Computed values

α-quartz SiO<sub>2</sub>(0001) slab with a geminal hydroxyl coverage of 9.7 OH/nm², ordered monolayer of the silanetriol C6H8O3Si (O-H* + R-Si(OH)3 → O-Si(OH)2R* + H2O, R = phenyl), 2-molecule cell, 4.87 molecules/nm²
functional: optB88-vdW on rev-vdW-DF2 geometries
remark: not checked against measurements; the silanes aren't cross-linked; includes a rearrangement of the surface
reaction energy per molecule (from the uncoated surface and the gas, negative if favourable): -1.01 eV